First-principles data

| Crystal | Space group | System | Method | Remark | Solution energy referenced to the solute chemical potential at saturation [eV] | Volume change ΔV [Å³ per solute atom] |
|---|---|---|---|---|---|---|
| Pt₂Te₃ | R3̄m, rhombohedral | dilute Al impurity | r²SCAN+rVV10 | it replaces Te | 1.61 | 0.0 |